Calculated properties

r2SCAN+rVV10 run on C9H10N4O4 (space group P-1) finished: C11 = 24.0 GPa, C12 = 9.8 GPa, C13 = 14.3 GPa, C22 = 17.1 GPa, C23 = 9.6 GPa, C33 = 31.7 GPa
r2SCAN+rVV10 run on Sb4O5Cl2 (space group P2_1/c), 121Sb Mössbauer spectrum finished: average isomer shift relative to InSb = -5.04 mm/s